3C polytype of SiC (F-43m) in which lead substitutes for 1.56% of the carbon atoms (7.6×10²⁰ dopants per cm³), periodically repeated neutral dopants, lattice constants fixed at the undoped r2SCAN values, no SOC
functional: r2SCAN
remark: not checked against measurements
calculated mean energy of the Pb p in-gap level relative to the valence band maximum: 1.04 eV
calculated lead p gap-level bottom, from the VBM: 0.65 eV
calculated upper bound of the Pb p-derived gap state, referenced to the valence band edge: 1.33 eV
electron occupancy of the Pb p-derived defect level in the gap: 100 %
fraction of the Pb p level in the band gap residing on Pb: 31 %

3C-SiC (F-43m) with Pb on 6.25% of the C sites (3.0×10²¹ cm⁻³), periodic array of neutral dopants, at the undoped r2SCAN lattice, no spin-orbit coupling
functional: TASK on r²SCAN geometries
remark: not checked against measurements; the doped cell is a semimetal; the valence band edge is ill-defined
calculated mean energy of the Pb p in-gap level relative to the valence band maximum: 0.92 eV
calculated lead p gap-level bottom, from the VBM: 0.42 eV
calculated upper bound of the Pb p-derived gap state, referenced to the valence band edge: 1.40 eV
electron occupancy of the Pb p-derived defect level in the gap: 100 %
fraction of the Pb p level in the band gap residing on Pb: 33 %